Calculations on Zn2GaV3O8 (R-3) with r²SCAN+U yield a Zn-projected mean phonon frequency of 187 1/cm, a Ga-projected mean phonon frequency of 233 1/cm, a V-projected mean phonon frequency of 300 1/cm and an O-projected mean phonon frequency of 471 1/cm.

With r2SCAN meta-GGA, we obtain for strontium aluminum carbide (SrAl2C2) (No. 164) an average longitudinal optical (LO) phonon energy of 59 meV.

Calculations on ordered Ba0.5Ca0.5Fe2O4 (No. 162) with r²SCAN+U yield a formation energy relative to the convex hull of 0.0 meV atom⁻¹ and a theoretical density of 4.48 g/cm3.

Calculations on BaBi2O4 (C2/m) (at 300 K) with r²SCAN+rVV10 yield a percentage ratio of third-order to harmonic forces under classical thermal sampling of 17, a four-phonon scattering as a percentage of all scattering of heat-carrying phonons of 8 and a 100 × κC/(κP + κC) of 13.